Computed values

Calculations on Ba2NF (R-3m) with DFT-r2SCAN yield a V/N of 22.9 A^3/atom.